DFT results

r2SCAN+rVV10 gives Tl3Pu2VSe6 (C2/m) a calculated band gap of the insulating spin channel of 1.63 eV.